1. beta-SiC, substitutional scandium on the silicon site, minimum-energy configuration at every charge state: HSE06 (remark: the spin is unsure; not checked against measurements) relaxation volume ΔV_rel of the +1 charge state, Fermi energy at the valence band edge 9.2 Å3, relaxation volume for q = +1, E_F at the CBM 8.8 Å3, biaxial strain coefficient of the defect formation energy ((001) plane, tensile positive), lowest value over all orientations, charge state +1, Fermi energy at the valence-band edge -185 meV/%, largest (most positive) strain derivative of the formation energy among defect orientations, (001) biaxial tension, charge state +1, Fermi level at the valence band maximum -173 meV/%, minimum ∂E_form/∂ε over orientations, uniaxial tension along [110] with lateral relaxation, charge state +1, Fermi level at E_v -101 meV/%, formation energy change per unit tensile strain under [110] uniaxial stress, highest value over orientations, q = +1, E_F at the valence band maximum -91 meV/%
2. the reaction Si2H6* → 2 SiH3* on Rh(211) precovered with 1.7 hfac per nm², 1.78 nm² cell, hfac: hexafluoroacetylacetonate: optB88-vdW//rev-vdW-DF2 (remark: the same calculation in rev-vdW-DF2 missed its lab check on clean surfaces' barriers; the layer has a lower arrangement that the search missed; the layer rearranges into a higher form than its reference, and a lower one may exist; the search may have missed a lower arrangement of the layer; the path may rise further; only an estimate, as no saddle converged) transition-state energy relative to the gas-phase reactant -0.17 eV
3. Si-N bond scission by aqueous HF in SiF3-N(SiH3)2 (a model cluster for Si3N4), 6 additional explicit H₂O, etchant at 1 mol L⁻¹, associative reaction path: r2SCAN-D4/SMD//B3LYP-D4 (remark: this method missed its lab check; the change with temperature is unreliable; ωB97M-V's Si-N barriers are far below those from measured etch rates) common logarithm of the transition-state theory (TST) rate per bond per second in 1 molar etchant at 80 °C 7.5
4. reaction RuO(cymene)* → RuO* + cymene* on Ru(10-11), cymene: p-cymene: harmonic transition-state theory on rev-vdW-DF2 (remark: this method missed its lab check on barriers; an adsorbate's ring lies on the surface, and has nearly left its metal; the barrier may be far too high, as the path may not begin at the reactant's lowest pose) log₁₀ of the forward rate constant k_f (s⁻¹) at 200 °C 5.3, log₁₀ of the forward rate constant k_f (s⁻¹) at 300 °C 6.7, log₁₀ of the forward rate constant k_f (s⁻¹) at 400 °C 7.7